DFT (r2SCAN) gives BiIr3TiZr2Sb2 (I-4m2) a shear modulus G of 67 GPa and a Young modulus of 176 GPa.
DFT (r2SCAN) predicts that SiO2 (P42/nmc) has a magnetic moment of 0.0 μB/atom.
r2SCAN+rVV10 gives Ga2HgSiAs4 (I-42m) a mean atomic volume of 23 Å³/atom.
hybrid DFT (HSE06) gives Cu2Na2SeS (P-6m2) a calculated smallest direct gap of 1.22 eV and a calculated electronic band gap Eg with SOC included of 1.18 eV.
DFT (r2SCAN) predicts that Ag2Te2O7 (Imma) has a mean atomic volume of 13 Å³/atom.
hybrid DFT (HSE06) predicts that MgAl3NO2F12 (R-3m) has a calculated smallest direct gap of 5.57 eV.
vdW-DF-cx predicts that ThTeSe2 (Cmcm) has a heat of formation of -1.2 eV per atom.
r2SCAN+rVV10 predicts that InAsSe (Pnma) has a mean atomic volume of 27 Å³/atom.
DFT (r2SCAN) gives a (001)-oriented surface of Y5Si2B8 (P4/mbm) a γ_surf of 1.4 J/m2.
r2SCAN+D4 gives HfTe5 (Cmcm) a heat of formation of -0.5 eV per atom.
DFT (r2SCAN) predicts that MgSe2 (Pnnm) has a magnetic moment of 0.0 μB/atom.
r2SCAN+D4 predicts that Au3PtH2 (Cmcm) has a shear modulus G of 13.4 GPa and a Young modulus of 38.4 GPa.
DFT (r2SCAN) predicts that TiMg2O3 (P-3m1) has a heat of formation of -2.8 eV per atom.
DFT (r2SCAN) gives AuCuSiTe3 (Cm) a volumetric mass density of 6.70 g cm⁻³, a decomposition energy (negative if stable) of 75 meV atom⁻¹ and a cohesive energy of 3.18 eV per atom.
DFT (r2SCAN) gives LiBeSb (F-43m) a shear modulus G of 55 GPa and a Young modulus of 125 GPa.
Eliashberg theory (on r2SCAN's linear response, with PBEsol's spin-orbit correction) predicts that W3B5 (P-62m) (spin-orbit: if heavy) has a superconducting Tc within the isotropic approximation to Eliashberg theory of 3.4 K, an anisotropic Migdal–Eliashberg critical temperature Tc (r²SCAN, SOC-corrected where applicable) of 4.4 K, a λ of 0.57, an ω_log (r2SCAN, with any SOC correction) of 26.8 meV, a Sommerfeld coefficient γ (r2SCAN, SOC-corrected where applicable) of 9.39 mJ/(mol K²) and a λL (clean limit) of 46 nm.
a switching path (energies and Berry phases in r2SCAN) gives NdN (P63mc) an ideal polarisation reversal field of 1.5 MV/cm.
DFT (r2SCAN) predicts that LaPt3B (P4mm) has a bulk modulus of 176 GPa.
HSE06+D3 gives KInBr2 (Cmcm) a mean atomic volume of 33 Å³/atom.
DFT (r2SCAN) gives Re3W5 (P-4m2) a bulk modulus of 341 GPa.
r2SCAN+rVV10 with independent particles and HSE06's gap, where absorption reaches 1 per μm predicts that Mg2TeSe (P3m1) (remark: 0.49 eV above the gap) has a photon energy at α = 1 × 10⁴ cm⁻¹ of 3.15 eV.
DFT (r2SCAN) predicts that the (10-11) surface of DyNi4B (P6/mmm) (no spin) has a work function Φ of 3.8 eV.
DFT (r2SCAN) gives a (0001)-oriented surface of AlBeB4 (P6/mmm) (remark: perhaps lowered by a distortion) a γ_surf of 1.7 J/m2.
In experiments on Sc2O3 (Ia-3), the electronic permittivity is 4 (from n squared). DFT (r2SCAN) gives A-type Sc2O3 an optical permittivity ε_opt of 4.72, a min. optical phonon freq. (Γ point) of 189 cm^-1 and a highest Γ-point phonon frequency including LO–TO splitting of 755 cm^-1.